r2SCAN predicts that N on O's site in amorphous InGaZnO4 of low density (5.24 g/cm³) (charge +1, as N bonded to an O, with O bonded to Ga at 1.94 Å, In at 2.20 Å, and N bonded to Ga at 1.93 Å, Ga at 1.95 Å, Zn at 2.00 Å) (remark: a learned potential made the glass) has a r(O–N) of 1.585 angstrom, a highest harmonic frequency from a partial Hessian of the defect atoms only of 779 cm^-1, a QTAIM charge of that O atom of -0.85 e and a QTAIM charge of that N atom of -0.97 e.